DFT results

When δ-NbN(100) on top of CoSi₂(111) is calculated with r2SCAN+rVV10, the separation work is 2.52 J/m2, the smallest cross-interface atomic separation is 1.85 Å and the contact potential difference Φ(NbN) − Φ(CoSi₂) is -2.27 eV.

We ran G0W0@r2SCAN on CaHfO3 (R-3) (start: r²SCAN) and found that its lowest direct r2SCAN+G0W0 bandgap is 7.42 eV and its lowest direct bandgap relative to the fundamental bandgap (one-shot GW from r2SCAN) is 0.08 eV.

When Fm-3m YH2(111) on P63/mmc BN(0001) is calculated with r2SCAN+rVV10 with HSE06 band edges (remark: this method failed a lab check: a barrier's change between two metals on one substrate), the n-type Schottky barrier height is 1.31 eV and the p-type Schottky barrier height is 4.21 eV.

We ran r2SCAN+rVV10 with HSE06 band edges on P41212 SiO2(100) on F-43m InP(110) and found that its band offset VBM(SiO₂) − VBM(InP) is -2.99 eV and its band offset CBM(SiO₂) − CBM(InP) is 3.18 eV.

When 1L PtSe₂ contacted by Bi(0001) is calculated with r2SCAN+rVV10, the rigid work of separation is 0.319 J/m2, the interface distance d is 3.11 Å, the contact work function is 3.98 eV and the vacuum level with the sheet relative to that without it is 0.536 eV.

We ran r2SCAN+rVV10 with HSE06 band edges on the HfN(100)/NaF(100) contact (remark: this method failed a lab check: a barrier's change between two metals on one substrate) and found that its n-type Schottky barrier height is 0.0912 eV and its p-type Schottky barrier height is 8.74 eV.

We ran rev-vdW-DF2 on Mo₃N₂ (R3̄m) and found that its ΔH_f is -0.49 eV atom⁻¹.

We ran r2SCAN+rVV10 on In(110) on top of HgCdO₂(100) (remark: this method failed a lab check: work of separation) and found that its separation work is 0.917 J/m2.